Simulation summary

compound  system  functional  remark  distance from the attacked Ge to the leaving O [Å]  distance from the attacked Ge to the molecule's Br [Å]  distance from the molecule's Br to the transferred H [Å]  distance from the leaving O to the transferred H [Å]
a-GeO2  reaction Ge-O + HBr → Ge-Br + H-O of one molecule with one Ge-O bond, at one 1.75 Å bond picked for a low transition state, with the attacked Ge bonded to 4 O, and the leaving O to 2 Ge at an angle of 127° to the bond, with the molecule beside it, before it reacts  r2SCAN+rVV10  a learned potential made the glass  1.75  5.11  1.44  2.84